Computed values

- Cd5Zn3S7Te (Cm): PET-OMat-S (machine-learned potential) (remark: without LO-TO splitting) top optical phonon 293 cm-1
- Sn2Ge11Si (R3m): PET-MAD-S 1.6 (machine-learned potential) (remark: without LO-TO splitting) top optical phonon 382 cm-1